Simulation summary

We ran rev-vdW-DF2 on an ordered monolayer of the alcohol C18H38O (R-OH → RO* + H*, R = octadecyl, H* on a surface anion) on pristine (001) facet of monoclinic-phase ZrO2 (remark: this kind of calculation missed its lab check) and found that its grafting density that minimizes the energy per molecule (candidates 2.48 and 3.73) is 2.48 molecules/nm².
When an ordered monolayer of the amine C6H7N (R-NH2 → RNH2*, R = phenyl) on bare RuAl(110) is calculated with optB88-vdW on rev-vdW-DF2 geometries (remark: this kind of calculation missed its lab check; r2SCAN+rVV10's magnetism here may be an artefact; at one density or more, a ring has leant over, and binds through its carbons), the grafting density that minimizes the energy per molecule (candidates 3.19 and 3.99) is 3.19 molecules/nm².
When an ordered monolayer of the phosphonic acid C18H39O3P (R-PO(OH)2 → RPO3* + H2, R = octadecyl) on clean Al(111) is calculated with BEEF-vdW on rev-vdW-DF2 geometries (remark: this kind of calculation missed its lab check; at one density or more, the molecules pull a cation off the surface, and may etch it), the optimal packing density among 3.63, 4.15 and 4.84 (lowest energy per molecule) is 4.84 molecules/nm².
When an ordered monolayer of the alkyne C8H6 (R-C≡CH → RCC* + ½ H2, R = phenyl) on bare Cu(100) is calculated with r2SCAN+rVV10 on rev-vdW-DF2 geometries (remark: this kind of calculation missed its lab check), the optimal packing density among 3.94, 4.51 and 5.26 (lowest energy per molecule) is 3.94 molecules/nm².
When an ordered monolayer of the amine C4H11N (R-NH2 → RNH2*, R = butyl) on bare Au(111) is calculated with BEEF-vdW on rev-vdW-DF2 geometries (remark: this kind of calculation missed its lab check; without the herringbone reconstruction; at one density or more, not every molecule is bonded to the surface), the optimal packing density among 3.92, 4.58 and 5.49 (lowest energy per molecule) is 5.49 molecules/nm².
We ran optB88-vdW on rev-vdW-DF2 geometries on an ordered monolayer of the alcohol C18H38O (R-OH → RO* + ½ H2, R = octadecyl) on clean Co(0001) (remark: this kind of calculation missed its lab check) and found that its optimal packing density among 3.81, 4.76 and 5.44 (lowest energy per molecule) is 4.76 molecules/nm².
We ran optB88-vdW on rev-vdW-DF2 geometries on an ordered monolayer of the thiol C11H25NS (R-SH → RS* + H*, R = 11-aminoundecyl, H* on a surface anion) on bare TiO2(110) in the rutile structure (remark: this kind of calculation missed its lab check; sensitive to the slab's thickness; at one density or more, not every molecule is bonded to the surface; at one density or more, protons moved, so the layer isn't quite the equation's product) and found that its optimal packing density among 2.61, 3.49 and 5.23 (lowest energy per molecule) is 2.61 molecules/nm².